{"compound": "CoIrNi6Ge4Si4", "space_group": "Pm", "method": "r2SCAN meta-GGA", "remark": "doubtful: it includes the strain energy of another functional's geometry", "mixing energy relative to CoNi3Ge2Si2 and IrNi3Ge2Si2 in the Pm structure [meV atom⁻¹]": 0.627}